{"compound": "CrRuRh6", "space_group": "P4/mmm", "method": "r²SCAN", "Cr-3d N(E_F) per eV per Cr atom": 0.80, "Ru-4d N(E_F) per eV per Ru atom": 1.38, "Rh-4d N(E_F) per eV per Rh atom": 0.80}
{"compound": "Sc₄Ag₃Ga₂", "space_group": "C2/m", "method": "r²SCAN", "Sc-3d N(E_F) per eV per Sc atom": 1.07, "Ag-4d N(E_F) per eV per Ag atom": 0.065, "Ga-4s N(E_F) per eV per Ga atom": 0.018, "Ga-4p N(E_F) per eV per Ga atom": 0.31}
{"compound": "Mn₂TeSe₃", "space_group": "P-3m1", "method": "r2SCAN+rVV10", "Mn-3d N(E_F) per eV per Mn atom": 0.22, "Te-5s N(E_F) per eV per Te atom": 0.014, "Te-5p N(E_F) per eV per Te atom": 0.52, "Se-4p N(E_F) per eV per Se atom": 0.36}
{"compound": "MgNi₆Ga₆", "space_group": "Immm", "method": "r²SCAN", "Ni-3d N(E_F) per eV per Ni atom": 0.57, "Ga-4s N(E_F) per eV per Ga atom": 0.058, "Ga-4p N(E_F) per eV per Ga atom": 0.35}
{"compound": "TiCu₄ZnGa₂", "space_group": "P4/mmm", "method": "r²SCAN", "Ti-3d N(E_F) per eV per Ti atom": 1.30, "Cu-3d N(E_F) per eV per Cu atom": 0.092, "Zn-3d N(E_F) per eV per Zn atom": 0.007, "Ga-4s N(E_F) per eV per Ga atom": 0.028, "Ga-4p N(E_F) per eV per Ga atom": 0.21}
{"compound": "Zr₃FeGe₂", "space_group": "Pnma", "method": "r²SCAN", "Zr-4d N(E_F) per eV per Zr atom": 0.55, "Fe-3d N(E_F) per eV per Fe atom": 0.62, "Ge-4s N(E_F) per eV per Ge atom": 0.005, "Ge-4p N(E_F) per eV per Ge atom": 0.12}
{"compound": "CaY₂In", "space_group": "P4/mmm", "method": "r²SCAN", "Ca-3d N(E_F) per eV per Ca atom": 0.23, "Y-4d N(E_F) per eV per Y atom": 0.81, "In-5s N(E_F) per eV per In atom": 0.004, "In-5p N(E_F) per eV per In atom": 0.21}
{"compound": "Ag₂AuZn₄", "space_group": "Cmmm", "method": "r²SCAN", "Ag-4d N(E_F) per eV per Ag atom": 0.039, "Au-5d N(E_F) per eV per Au atom": 0.046, "Zn-3d N(E_F) per eV per Zn atom": 0.004}
{"compound": "YScS₂", "space_group": "R3m", "method": "r²SCAN", "Y-4d N(E_F) per eV per Y atom": 0.30, "Sc-3d N(E_F) per eV per Sc atom": 0.40, "S-3p N(E_F) per eV per S atom": 0.021}
{"compound": "Pd14Te", "space_group": "P-1", "method": "r²SCAN", "Pd-4d N(E_F) per eV per Pd atom": 1.13, "Te-5s N(E_F) per eV per Te atom": 0.084, "Te-5p N(E_F) per eV per Te atom": 0.42}
{"compound": "Pd₅Pt₂Au₅", "space_group": "C2/m", "method": "r²SCAN", "Pd-4d N(E_F) per eV per Pd atom": 0.93, "Pt-5d N(E_F) per eV per Pt atom": 1.22, "Au-5d N(E_F) per eV per Au atom": 0.23}
{"compound": "Y₈AsP₃Se₄", "space_group": "R-3m", "method": "r²SCAN", "Y-4d N(E_F) per eV per Y atom": 0.60, "As-4s N(E_F) per eV per As atom": 0.003, "As-4p N(E_F) per eV per As atom": 0.082, "P-3p N(E_F) per eV per P atom": 0.067, "Se-4p N(E_F) per eV per Se atom": 0.082}